Calculations on the oxygen interstitial (O_i) in the vicinity of the bixbyite In₂O₃(001)–amorphous Al₂O₃ interface (7.5 Å into the bixbyite In2O3 from interface 1, bonded to 1 In + 2 O at charge +2, bonded to 4 In at charge -2) with HSE (remark: one site in one model; a metastable level; the defect moves or rebonds away from this site; its depth differs with its charge; this method missed its lab check; includes rebonding) yield a vertical level above valence band of bixbyite In2O3 (charge -1 to -2) of 3.39 eV, an E_rel (q: -1 → -2, after the vertical transition) of 1.43 eV, a vertical level above valence band of bixbyite In2O3 (charge -2 to -1) of 0.94 eV, an E_rel (q: -2 → -1, after the vertical transition) of 1.03 eV and a ΔQ = (Σ m_i ΔR_i²)^½ between charge states -1 and -2 of 4.1 amu^½ Å.